According to r2SCAN, trigonal Ac1 O6 Tl1 U1 [#163] has a field gradient Vzz (O) of 4.22 ×10²¹ V/m², a field gradient's asymmetry (O) of 0.57, a quadrupole coupling size (O) of 2.61 MHz and a highest NQR line (O) of 0.743 MHz.
According to r2SCAN+rVV10, orthorhombic Al1 Ba2 Bi1 Sb1 [#59] has a field gradient Vzz (Ba) of -1.36 ×10²¹ V/m², a field gradient's asymmetry (Ba) of 0.03, a quadrupole coupling size (Ba) of 7.76 MHz, a highest NQR line (Ba) of 3.88 MHz, a field gradient Vzz (Al) of -2.23 ×10²¹ V/m² and a field gradient's asymmetry (Al) of 0.70.
According to r2SCAN, Mg3RhAg [Cmcm] has a field gradient Vzz (Rh) of -2.01 ×10²¹ V/m², a field gradient's asymmetry (Rh) of 0.25, a field gradient Vzz (Ag) of 0.39 ×10²¹ V/m² and a field gradient's asymmetry (Ag) of 0.35.
According to r2SCAN, B20 PdGa has a field gradient Vzz (Ga) of -5.89 ×10²¹ V/m², a field gradient's asymmetry (Ga) of 0.00, a quadrupole coupling size (Ga) of 24.4 MHz and a highest NQR line (Ga) of 12.2 MHz.
According to r2SCAN, trigonal Au2 Mg1 Zn2 Zr1 [#164] has a field gradient Vzz (Mg) of -1.81 ×10²¹ V/m², a field gradient's asymmetry (Mg) of 0.00, a quadrupole coupling size (Mg) of 8.72 MHz, a highest NQR line (Mg) of 2.62 MHz, a field gradient Vzz (Zr) of -4.72 ×10²¹ V/m² and a field gradient's asymmetry (Zr) of 0.00.
At the r2SCAN level, CaMgPuN3 [P21/m] shows a field gradient Vzz (Ca) of -2.51 ×10²¹ V/m², a field gradient's asymmetry (Ca) of 0.09, a quadrupole coupling size (Ca) of 2.48 MHz, a highest NQR line (Ca) of 0.531 MHz, a field gradient Vzz (Mg) of 0.32 ×10²¹ V/m² and a field gradient's asymmetry (Mg) of 0.95.
According to r2SCAN, orthorhombic Cs2 F4 O1 Te1 [#63] has a field gradient Vzz (Te) of -82.1 ×10²¹ V/m², a field gradient's asymmetry (Te) of 0.01, a field gradient Vzz (O) of 12.7 ×10²¹ V/m², a field gradient's asymmetry (O) of 0.06, a quadrupole coupling size (O) of 7.88 MHz and a highest NQR line (O) of 2.36 MHz.
At the r2SCAN level, tetragonal As2 Ca1 Ni1 [#119] shows a field gradient Vzz (Ca) of 0.03 ×10²¹ V/m², a field gradient Vzz (Ni) of 0.68 ×10²¹ V/m², a field gradient's asymmetry (Ni) of 0.00, a quadrupole coupling size (Ni) of 2.66 MHz, a highest NQR line (Ni) of 1.33 MHz and a field gradient Vzz (As) of 15.7 ×10²¹ V/m².
At the r2SCAN+rVV10 level, monoclinic Cl6 Cs2 In1 La1 [#14] shows a field gradient Vzz (Cs) of 2.17 ×10²¹ V/m², a field gradient's asymmetry (Cs) of 0.95, a quadrupole coupling size (Cs) of 0.180 MHz, a highest NQR line (Cs) of 0.035 MHz, a field gradient Vzz (La) of 2.10 ×10²¹ V/m² and a field gradient's asymmetry (La) of 0.41.
At the r2SCAN+rVV10 level, monoclinic C2H8AsNO6 [#14] shows a field gradient Vzz (As) of 7.94 ×10²¹ V/m², a field gradient's asymmetry (As) of 0.72, a quadrupole coupling size (As) of 59.7 MHz, a highest NQR line (As) of 32.3 MHz, a field gradient Vzz (N) of 2.72 ×10²¹ V/m² and a field gradient's asymmetry (N) of 0.21.
According to r2SCAN, monoclinic La1 Ni3 P2 [#12] has a field gradient Vzz (La) of -4.32 ×10²¹ V/m², a field gradient's asymmetry (La) of 0.07, a quadrupole coupling size (La) of 21.5 MHz and a highest NQR line (La) of 4.61 MHz.
At the r2SCAN level, orthorhombic Al4 Y1 [#74] shows a field gradient Vzz (Y) of -1.54 ×10²¹ V/m² and a field gradient's asymmetry (Y) of 0.12.
At the r2SCAN level, monoclinic Mo6 Nb1 W3 [#11] shows a field gradient Vzz (Nb) of 0.85 ×10²¹ V/m², a field gradient's asymmetry (Nb) of 0.10, a quadrupole coupling size (Nb) of 6.56 MHz and a highest NQR line (Nb) of 1.09 MHz.
At the r2SCAN+rVV10 level, triclinic C12H42Cl14N6Pb [#2] shows a field gradient Vzz (Pb) of -8.54 ×10²¹ V/m² and a field gradient's asymmetry (Pb) of 0.70.
According to r2SCAN, rhombohedral Ir1 N1 V2 [#160] has a field gradient Vzz (N) of 0.48 ×10²¹ V/m², a field gradient's asymmetry (N) of 0.00, a quadrupole coupling size (N) of 0.236 MHz and a highest NQR line (N) of 0.177 MHz.
At the r2SCAN+rVV10 level, monoclinic I3 P1 Zn3 [#6] shows a field gradient Vzz (P) of 0.73 ×10²¹ V/m² and a field gradient's asymmetry (P) of 0.09.
At the r2SCAN level, orthorhombic Al3 Ba4 Ga1 [#25] shows a field gradient Vzz (Ga) of 4.29 ×10²¹ V/m², a field gradient's asymmetry (Ga) of 0.90, a quadrupole coupling size (Ga) of 17.7 MHz and a highest NQR line (Ga) of 10.0 MHz.
According to r2SCAN+rVV10, monoclinic Ba6 N1 P2 S1 [#14] has a field gradient Vzz (S) of -1.49 ×10²¹ V/m², a field gradient's asymmetry (S) of 0.98, a quadrupole coupling size (S) of 2.49 MHz and a highest NQR line (S) of 1.43 MHz.
According to r2SCAN+rVV10, monoclinic B1 F1 S1 [#11] has a field gradient Vzz (B) of -0.58 ×10²¹ V/m², a field gradient's asymmetry (B) of 0.54, a quadrupole coupling size (B) of 0.571 MHz, a highest NQR line (B) of 0.299 MHz, a field gradient Vzz (S) of -7.00 ×10²¹ V/m² and a field gradient's asymmetry (S) of 0.70.
According to r2SCAN+rVV10, hexagonal Ca2 Cu1 Sb3 Zn2 [#194] has a field gradient Vzz (Ca) of 0.04 ×10²¹ V/m², a field gradient's asymmetry (Ca) of 0.00, a quadrupole coupling size (Ca) of 0.042 MHz, a highest NQR line (Ca) of 0.009 MHz, a field gradient Vzz (Cu) of 6.71 ×10²¹ V/m² and a field gradient's asymmetry (Cu) of 0.00.
At the r2SCAN level, rhombohedral Ga2 In1 La4 [#166] shows a field gradient Vzz (In) of -4.66 ×10²¹ V/m², a field gradient's asymmetry (In) of 0.00, a quadrupole coupling size (In) of 87.0 MHz, a highest NQR line (In) of 14.5 MHz, a field gradient Vzz (Ga) of 0.94 ×10²¹ V/m² and a field gradient's asymmetry (Ga) of 0.00.
According to r2SCAN+U, K2CrF5 [Pnma] has a field gradient Vzz (Cr) of -2.77 ×10²¹ V/m², a field gradient's asymmetry (Cr) of 0.05, a quadrupole coupling size (Cr) of 10.0 MHz and a highest NQR line (Cr) of 5.02 MHz.
At the r2SCAN level, orthorhombic VO(AsO4) (vanadyl arsenate) [#33] shows a field gradient Vzz (V) of -4.02 ×10²¹ V/m², a field gradient's asymmetry (V) of 0.79, a quadrupole coupling size (V) of 5.06 MHz, a highest NQR line (V) of 1.01 MHz, a field gradient Vzz (As) of -6.61 ×10²¹ V/m² and a field gradient's asymmetry (As) of 0.75.
According to r2SCAN+rVV10, triclinic C19H16F4O [#2] has a field gradient Vzz (O) of 17.9 ×10²¹ V/m², a field gradient's asymmetry (O) of 0.56, a quadrupole coupling size (O) of 11.1 MHz and a highest NQR line (O) of 3.14 MHz.